Calculated properties

formula, space group, theory, result
KZnBr3·2H2O, #14, r2SCAN meta-GGA, per-atom electron population of the occupied H(1s) states 0.4; H 1s-band center vs. VBM (occupied states) -7.46 eV; per-atom electron population of the occupied Br(4p) states 5.7; Br 4p-band center vs. VBM (occupied states) -0.86 eV
C4H10ClNO3, #4, r2SCAN+rVV10, per-atom electron population of the occupied C(2p) states 2.6; C 2p-band center vs. VBM (occupied states) -4.83 eV; per-atom electron population of the occupied H(1s) states 0.6; H 1s-band center vs. VBM (occupied states) -5.35 eV; per-atom electron population of the occupied O(2p) states 4.6; O 2p-band center vs. VBM (occupied states) -3.15 eV
Gd2Ir2Cu, Immm, r2SCAN meta-GGA, per-atom electron population of the occupied Cu(3d) states 9.7; occupied Cu 3d band center relative to the Fermi level -2.87 eV
Rb2CoMnS4, #70, r2SCAN+rVV10, per-atom electron population of the occupied Rb(4p) states 6.0; occupied Rb 4p band center relative to the Fermi level -11.17 eV; per-atom electron population of the occupied Co(3d) states 7.4; occupied Co 3d band center relative to the Fermi level -3.93 eV; per-atom electron population of the occupied Mn(3d) states 5.4; occupied Mn 3d band center relative to the Fermi level -3.25 eV
La2Pd3Sn2, C2/m, r2SCAN meta-GGA, per-atom electron population of the occupied La(5d) states 2.1; occupied La 5d band center relative to the Fermi level -2.13 eV; per-atom electron population of the occupied La(4f) states 0.2; occupied La 4f band center relative to the Fermi level -1.76 eV; per-atom electron population of the occupied Pd(4d) states 9.3; occupied Pd 4d band center relative to the Fermi level -3.03 eV
Ba2Au15In2, #166, r2SCAN meta-GGA, per-atom electron population of the occupied Ba(5p) states 6.0; occupied Ba 5p band center relative to the Fermi level -13.70 eV; per-atom electron population of the occupied Au(5d) states 9.8; occupied Au 5d band center relative to the Fermi level -4.48 eV; per-atom electron population of the occupied In(5s) states 1.5; occupied In 5s band center relative to the Fermi level -5.27 eV
LaAl4Am3O12, C2, r2SCAN meta-GGA, per-atom electron population of the occupied Am(6d) states 1.1; Am 6d-band center vs. VBM (occupied states) -4.62 eV; per-atom electron population of the occupied Am(5f) states 6.2; Am 5f-band center vs. VBM (occupied states) -0.96 eV; per-atom electron population of the occupied O(2p) states 5.0; O 2p-band center vs. VBM (occupied states) -4.11 eV
C11H12ClO4P, #2, r2SCAN+rVV10, per-atom electron population of the occupied C(2p) states 2.8; C 2p-band center vs. VBM (occupied states) -5.51 eV; per-atom electron population of the occupied H(1s) states 0.6; H 1s-band center vs. VBM (occupied states) -5.85 eV; per-atom electron population of the occupied P(3p) states 1.2; P 3p-band center vs. VBM (occupied states) -6.31 eV